First-principles data

At the HSE06 on r²SCAN geometries level, a metal with a share of the trapped electrons at an O vacancy (charge 0) in amorphous indium gallium oxide with an atomic In:Ga ratio of 3:1 (remark: such values missed their lab check, which had only other elements; a learned potential made the glass; most sites may ionize in a larger cell; some sites aren't minima in HSE06; some sites include a lasting rearrangement of the glass) shows an average absolute ¹¹⁵In quadrupole coupling constant C_Q over 36 sites occupied by In of 227 MHz, a ¹¹⁵In quadrupole coupling e²qQ/h (C_Q), smallest magnitude among 36 sites occupied by In of 99 MHz, an upper end of the range of ¹¹⁵In C_Q magnitudes at 36 indium sites of 421 MHz, a SD (1σ) of abs(C_Q) for ¹¹⁵In over 36 In sites of 73 MHz, a mean absolute ¹¹⁵In NQCC (C_Q) for the 5 sites with 3 O in the first coordination shell of 319 MHz and a mean absolute ¹¹⁵In NQCC (C_Q) for the 17 sites with 4 O in the first coordination shell of 215 MHz.

According to DFT (r2SCAN), a metal with a share of the trapped electrons at interstitial H (charge -1; with two electrons trapped on metals) in amorphous indium gallium oxide with an atomic In:Ga ratio of 1:5 (remark: such values missed their lab check, which had only other elements; a learned potential made the glass; some sites may ionize in a larger cell; most sites include a lasting rearrangement of the glass; most sites are probably less stable than at charge +1) has an average absolute ¹¹⁵In quadrupole coupling constant C_Q over 23 sites occupied by In of 329 MHz, a ¹¹⁵In quadrupole coupling e²qQ/h (C_Q), smallest magnitude among 23 sites occupied by In of 185 MHz, an upper end of the range of ¹¹⁵In C_Q magnitudes at 23 indium sites of 477 MHz, a SD (1σ) of abs(C_Q) for ¹¹⁵In over 23 In sites of 69 MHz, a mean absolute ¹¹⁵In NQCC (C_Q) for the 3 sites with 3 O in the first coordination shell of 333 MHz and a mean absolute ¹¹⁵In NQCC (C_Q) for the 16 sites with 4 O in the first coordination shell of 342 MHz.

At the HSE06 on r²SCAN geometries level, a metal with a share of the trapped electrons at an O vacancy (charge 0) in a-InGaZnO (In:Ga:Zn = 3:1:2) (remark: such values missed their lab check, which had only other elements; a learned potential made the glass; some sites may ionize in a larger cell; some sites include a lasting rearrangement of the glass) shows a mean absolute ¹¹⁵In NQCC (C_Q) for the 11 sites with 5 O in the first coordination shell of 198 MHz.

According to LAK on r²SCAN geometries, a metal with a share of the trapped electrons at an O vacancy holding one H (charge -1; with two electrons trapped on metals) in amorphous indium gallium oxide with an atomic In:Ga ratio of 1:2 (remark: such values missed their lab check, which had only other elements; a learned potential made the glass; some sites may ionize in a larger cell; some sites aren't minima in HSE06; some sites include a lasting rearrangement of the glass; most sites are probably less stable than at charge +1) has a mean absolute ¹¹⁵In NQCC (C_Q) for the 6 sites with 5 O in the first coordination shell of 256 MHz.